Calculated properties

## otherwise adsorbate-free Si(001)-(2×1), reaction AsH2* → AsH* + H* (decomposition of an adsorbed fragment; the group's H moves to a surface Si atom that is bonded to its site, and its As atom bonds to a surface Si atom that is bonded to its site) at neighbouring atoms of two dimers in one row (Si-AsH2 and Si-H), in-plane supercell area 2.36 nm²
r2SCAN+rVV10 results
remark: a state with two lone dangling bonds may have a lower, spin-polarized form; the reference surface isn't in its lowest form
zero-point correction to the reaction energy: 0.01 eV

## bare Si(001)-2×1 surface, reaction BH3(g) → BH2* + H* (dissociative adsorption; BH2 goes to the Sb atom and H to the Si atom) at the two atoms of one dimer (bare Si and bare Sb), in-plane supercell area 2.36 nm²
r2SCAN+rVV10 results
remark: other bonds change too
zero-point correction to the reaction energy (from the separated reactants to the product): 0.07 eV

## clean amorphous HfO2 surface, etch step ClF3(g) → ClF (near the surface, with no covalent bond to it) + F (on 1 Hf) + F (on 1 O) (ClF3 breaking its Cl-F bond), 1.19 nm² slab cell
r2SCAN+rVV10 results
remark: one patch of a glass that a learned potential made
zero-point correction to the reaction energy (from the separated reactants to the product): -0.01 eV

## clean TiN(100) surface, etch step HCl(g) → Cl (on 1 Ti) + H (on 1 N) (HCl splitting its H-Cl bond, starting over Ti and N), 1.16 nm² slab cell
r2SCAN+rVV10 results
zero-point correction to the reaction energy (from the separated reactants to the product): 0.12 eV